DFT results

WBi₃O₇ (space group C2, #5) by r2SCAN+rVV10 → volume 14.6 Å³/atom
Ta3V7Si6 (space group Cm) by PBEsol → volume 13.6 Å³/atom
L21 AlVCo₂ by r2SCAN → volume 11.7 Å³/atom
BiZn₂Y₅ (space group I4/mcm, #140) by r2SCAN → volume 26.9 Å³/atom
Zr₁₅Y₁₆GeO₅₆ (space group R3̄m, #166) by r2SCAN → volume 13.0 Å³/atom
Sr2AgZn7 (space group P-4m2) by r2SCAN → volume 20.4 Å³/atom
Cu₃Ir (space group Pm3̄m, #221) by r2SCAN → volume 12.2 Å³/atom
Ti₂HfAs (space group Cmcm, #63) by r2SCAN → volume 17.6 Å³/atom